Formula	System	Method	Remark	Result
gaseous ZnMe(CH2SiMe3)	name: methyl(trimethylsilylmethyl)zinc	ωB97M-V//ωB97X-D3(BJ)	-	vertical ionization energy 8.99 eV
gaseous ZrCl4(SMe2)	name: tetrachloro(dimethyl sulfide)zirconium	B2GP-PLYP-D3(BJ)//ωB97X-D3(BJ)	not checked against measurements	vertical ionization energy 9.93 eV; adiabatic ionization energy (the cation is in loosely held pieces) 9.01 eV; vertical electron affinity 0.81 eV; adiabatic electron affinity 1.24 eV; anion vertical detachment energy 1.59 eV
gaseous RuCl(CO)	name: carbonylchlororuthenium	CCSD(T)//ωB97X-D3(BJ)	not checked against measurements; a ground state's spin is unsure	vertical ionization energy 9.39 eV; adiabatic ionization energy 8.63 eV; vertical electron affinity 2.30 eV; adiabatic electron affinity 2.53 eV
gaseous Pd(hfac)2	name: bis(hexafluoroacetylacetonato)palladium	ωB97M-V//ωB97X-D3(BJ)	not checked against measurements	vertical ionization energy 9.78 eV; adiabatic ionization energy 9.47 eV; vertical electron affinity 1.63 eV; adiabatic electron affinity 2.87 eV; anion vertical detachment energy 4.03 eV
gaseous [CuI]2	name: copper monoiodide dimer	B2GP-PLYP-D3(BJ)//ωB97X-D3(BJ)	-	vertical ionization energy 8.68 eV
gaseous GaH3(NH3)	name: amminetrihydridogallium	PBE0-D3(BJ)//ωB97X-D3(BJ)	not checked against measurements	vertical ionization energy 9.80 eV; adiabatic ionization energy (the cation is in loosely held pieces) 8.40 eV
gaseous IrCp(CO)(NCMe)	name: (acetonitrile)(carbonyl)(cyclopentadienyl)iridium	ωB97M-V//ωB97X-D3(BJ)	not checked against measurements	vertical ionization energy 6.12 eV; adiabatic ionization energy 5.94 eV; adiabatic electron affinity (the anion is in loosely held pieces) 0.51 eV; anion vertical detachment energy (the anion is in loosely held pieces) 2.21 eV
gaseous Al(AsH3)	name: (arsine)aluminium	r2SCAN-D4//ωB97X-D3(BJ)	not checked against measurements	vertical ionization energy 5.75 eV; adiabatic ionization energy 5.66 eV; vertical electron affinity 0.55 eV; adiabatic electron affinity 0.75 eV; anion vertical detachment energy 0.81 eV
gaseous BMe2F	name: fluorodimethylborane	r2SCAN-D4//ωB97X-D3(BJ)	this method's mean absolute error is over its lab check's limit	vertical ionization energy 10.77 eV
gaseous OsCl	name: osmium monochloride	CCSD(T)//ωB97X-D3(BJ)	not checked against measurements; includes a large, rough spin-orbit shift	vertical ionization energy 8.59 eV; adiabatic ionization energy 8.59 eV; vertical electron affinity 1.68 eV; adiabatic electron affinity 1.91 eV
gaseous AsCl2(SH)	name: dichloro(sulfanyl)arsine	B2GP-PLYP-D3(BJ)//ωB97X-D3(BJ)	not checked against measurements	vertical ionization energy 10.00 eV; adiabatic ionization energy 9.65 eV; adiabatic electron affinity 1.84 eV; anion vertical detachment energy 3.33 eV
gaseous MoF(NH2)	name: amidofluoromolybdenum	B2GP-PLYP-D3(BJ)//ωB97X-D3(BJ)	not checked against measurements	vertical ionization energy 8.04 eV; adiabatic ionization energy 7.70 eV
gaseous IF7	name: iodine heptafluoride	r2SCAN-D4//ωB97X-D3(BJ)	not checked against measurements	vertical ionization energy 12.92 eV; adiabatic ionization energy (the cation is in loosely held pieces) 11.95 eV; vertical electron affinity 3.49 eV; adiabatic electron affinity 4.98 eV; anion vertical detachment energy 5.46 eV
gaseous AuF	name: gold monofluoride	B2GP-PLYP-D3(BJ)//ωB97X-D3(BJ)	not checked against measurements; includes a large, rough spin-orbit shift	vertical ionization energy 11.13 eV; adiabatic ionization energy 11.01 eV
gaseous ScH2(NH2)	name: amidodihydridoscandium	CCSD(T)//ωB97X-D3(BJ)	not checked against measurements	vertical ionization energy 9.64 eV; adiabatic ionization energy (the cation is rearranged) 7.13 eV; vertical electron affinity 0.20 eV; adiabatic electron affinity 0.50 eV; anion vertical detachment energy 0.66 eV
gaseous GeS2	name: germanium disulfide	ωB97M-V//ωB97X-D3(BJ)	-	vertical ionization energy 10.07 eV